Calculated properties

Task: estimate the r2SCAN result for the (001) facet of BaP2Zn2 (I4/mmm) (top layer a half-occupied layer of Ba, then P) (remark: The ionisation energy lies outside the usual range, so it may be wrong).
Answer: mean in-plane tensile surface stress -0.4 N/m

Q: What does r2SCAN give for the (301) facet of Al8Ge (I4/mmm) (top layer Al8Ge, then Al8Ge)?
A: The mean in-plane tensile surface stress is 2.1 N/m.

Q: What does r2SCAN give for the (111) facet of monoclinic perovskite BiMnO3 (C2/c) (top layer O (out of BiO), then a half-occupied layer of O, Bi (out of BiO) and Bi)?
A: The mean in-plane tensile surface stress is 1.7 N/m.

Task: estimate the r2SCAN result for the (30-31) facet of S4Ti3 (P63/m) (top layer S (out of TiS2), then TiS (out of TiS2) and S).
Answer: mean in-plane tensile surface stress 0.3 N/m

Task: estimate the r²SCAN+rVV10 result for the (101) facet of GeS (P4/nmm) (top layer Ge, then S).
Answer: mean in-plane tensile surface stress 0.1 N/m

Q: What does r2SCAN give for the (100) facet of Fe4PtW (F-43m) (top layer a half-occupied layer of Pt, then 2 Fe)?
A: The mean in-plane tensile surface stress is 1.7 N/m.

Task: estimate the r2SCAN result for the (101) surface of Fe2C (Pnnm) (ending in Fe over C).
Answer: mean in-plane tensile surface stress 1.8 N/m

Task: estimate the r2SCAN result for the (100) surface of Sr2C3 (Fdd2) (ending in SrC over C).
Answer: mean in-plane tensile surface stress 0.8 N/m

Q: What does r2SCAN give for the (001) facet of MoPtTa6 (I4/mmm) (top layer a half-occupied layer of MoPt, then 2 Ta)?
A: The mean in-plane tensile surface stress is 1.7 N/m.

Task: estimate the r2SCAN result for the (10-10) surface of CsK2 (P63/mmc) (ending in Cs2K over 2 K).
Answer: mean in-plane tensile surface stress 0.0 N/m

Q: What does r2SCAN give for the (100) facet of EuSi6 (Cmcm) (top layer EuSi6, then EuSi6)?
A: The mean in-plane tensile surface stress is -0.7 N/m.

Task: estimate the r2SCAN result for the (11-20) facet of AlF6InMg (P312) (top layer F, then F and F).
Answer: mean in-plane tensile surface stress 0.2 N/m

Q: What does r2SCAN give for the (111) facet of L12 Pt3Sc (top layer Pt3Sc, then Pt3Sc)?
A: The mean in-plane tensile surface stress is 2.5 N/m.

Q: What does r2SCAN give for the (100) facet of C2CoEr (Amm2) (top layer a half-occupied layer of Er, then CoC2)?
A: The mean in-plane tensile surface stress is 0.8 N/m.

Task: estimate the r2SCAN result for the (103) facet of Cu2Si2U (I4/mmm) (top layer Cu, then Si).
Answer: mean in-plane tensile surface stress 1.0 N/m

Task: estimate the r2SCAN result for the (100) facet of CoCu2Sc8 (C2/m) (top layer Sc, then Cu).
Answer: mean in-plane tensile surface stress -0.5 N/m